Q: What does DFT-r2SCAN give for ReMo2TiS8 (P3m1) (remark: doubtful)?
A: The density of states within about 0.4 eV of the Fermi energy is 0.243 states/eV per atom and the DOS spin polarization near E_F is 42.73 %.

Q: What does DFT-r2SCAN give for Al4Cu15 (P4/mmm) ((001) biaxial strain, ε_∥ = +4.5%, ε_⊥ = 0)?
A: The density of states within about 0.4 eV of the Fermi energy is 0.307 states/eV per atom, the E_strained − E_unstrained is 42.28 meV/atom and the half-trace of the in-plane stress tensor (compression negative) is 10.78 GPa.

Task: estimate the TPSS result for ordered PdSe0.5S1.5 (Pc) (-0.8% equibiaxial strain in (001)).
Answer: density of states within about 0.4 eV of the Fermi energy 0.176 states/eV per atom

Q: What does DFT (LDA) give for Co7Si4 (P-6m2) (no spin) (remark: doubtful: the average over energy may be far from the value at the Fermi level itself, and can even change the other way)?
A: The density of states within about 0.4 eV of the Fermi energy is 1.134 states/eV per atom.

Q: What does PW91 give for TaWC2 (R-3m)?
A: The density of states within about 0.4 eV of the Fermi energy is 0.408 states/eV per atom.

Task: estimate the DFT-r2SCAN result for WGeSi (Cm).
Answer: density of states within about 0.4 eV of the Fermi energy 0.154 states/eV per atom

Task: estimate the DFT-r2SCAN result for MnPd (P4/mmm).
Answer: density of states within about 0.4 eV of the Fermi energy 0.322 states/eV per atom, maximum zone-centre phonon frequency ω_max of the modelled cell 212.6 cm⁻¹ and largest single-site spin moment (m_max) 4.146 μB
In the lab, MnPd (CuAuI type, P4/mmm) shows an ordered moment of 4.4 μB (for Mn, 298 K, neutron diffraction).

Task: estimate the AM05 result for In3Co (P4_2/mnm).
Answer: density of states within about 0.4 eV of the Fermi energy 0.443 states/eV per atom

Task: estimate the DFT-PBEsol result for TaNbO4 (Pmmm) (+1% uniaxial strain along [010]).
Answer: density of states within about 0.4 eV of the Fermi energy 0.419 states/eV per atom, E_strained − E_unstrained 1.563 meV/atom and uniaxial stress (tension positive) 4.691 GPa

Q: What does DFT-r2SCAN give for AlAgMn2 (P4/mmm) (↑↓↑↓ spin stacking of (100) planes)?
A: The density of states within about 0.4 eV of the Fermi energy is 0.547 states/eV per atom and the largest single-site spin moment (m_max) is 3.243 μB.

Task: estimate the rev-vdW-DF2 result for HfZr4Ti3Si8 (Pm).
Answer: density of states within about 0.4 eV of the Fermi energy 0.362 states/eV per atom

Q: What does DFT (LDA) give for TaAsO (C2/m)?
A: The density of states within about 0.4 eV of the Fermi energy is 0.295 states/eV per atom.

Task: estimate the DFT-PBEsol result for Zr6BSnSi (P-62c) (remark: doubtful).
Answer: density of states within about 0.4 eV of the Fermi energy 0.716 states/eV per atom

Task: estimate the DFT-PBEsol result for CrNb3Ti2N6 (P3m1) (uniaxially strained by +1% along [11-20]).
Answer: density of states within about 0.4 eV of the Fermi energy 0.434 states/eV per atom, DOS spin polarization near E_F -0.72 %, largest single-site spin moment (m_max) 2.186 μB, E_strained − E_unstrained 1.148 meV/atom and uniaxial stress (tension positive) 3.746 GPa

Task: estimate the DFT-PBEsol result for Nb2TaC3 (C2/m) (with the lattice vectors of TaNb2N3).
Answer: density of states within about 0.4 eV of the Fermi energy 0.481 states/eV per atom

Q: What does optB86b-vdW give for Nb2CN (R-3m)?
A: The density of states within about 0.4 eV of the Fermi energy is 0.321 states/eV per atom.